First-principles data

Rb2CdGeTe4 (I-42m) / HSE06 / volume 36.8 Å³/atom
Hg2Be3Se3Te2 (Cm) / SevenNet-0 (machine-learned potential) / volume 24.1 Å³/atom
Mg2Hg2Zn3CuS8 (Pm), with the lattice vectors of Mg2Hg2Zn3CdS8 / LAK / density of states within about 0.4 eV of the Fermi level 0.324 states/eV per atom
SrHOF (P63mc), shear strain of +4.5% between the [1-100] and [11-20] directions / WC / mean electron mass 0.48 m_e
InGeS3 (P-31m) / rev-vdW-DF2 (remark: without LO-TO splitting) / top optical phonon 370 cm-1
Ti5Ni3 (P4/mmm) / MS0 / density of states within about 0.2 eV of the Fermi level 0.895 states/eV per atom
Sr2LuInTe4 (P2/m), pressurized to 3 GPa / r2SCAN / lattice constant a 7.619 Å / lattice constant b 4.486 Å / lattice constant c 8.038 Å / density 6.224 g/cm³ / mean distance to the nearest neighbour 3.109 Å / shortest distance from In to its first shell of neighbours 3.174 Å
Cd2ZnSb2 (P3m1), with the lattice vectors of Mg2ZnSb2 / PET-MAD-S 1.6 (machine-learned potential) / shear modulus (Hill average) 14.49 GPa / Young's modulus (Hill average) 40.25 GPa / elastic constant C11 81.50 GPa / elastic constant C12 51.24 GPa / elastic constant C13 44.21 GPa / elastic constant C33 100.5 GPa
CdGa2SiO6 (P-6m2) / LDA / density of states within about 0.2 eV of the Fermi level 0.066 states/eV per atom
SnPbAs2 (R3m), shear strain of +3.6% between the [11-20] and [1-100] directions / rVV10 / calculated band gap 0.00 eV
Pb3HgSnS5 (R3m) / r2SCAN (remark: doubtful) / mean electron mass 0.19 m_e
ScNb3C2P2 (P3m1) / RPA@r2SCAN / energy of formation -0.96 eV/atom
SbGaH6 (Fm-3m) / MVS / density of states within about 0.2 eV of the Fermi level 0.110 states/eV per atom
ScGa2AlN4 (Pm) / r2SCAN / volume 11.9 Å³/atom
Co3AuNi4 (Cm) / r2SCAN / net moment 1.06 μB/atom
MnNi2In3 (P4/mmm), pressurized to 6 GPa / PBEsol / volume 14.8 Å³/atom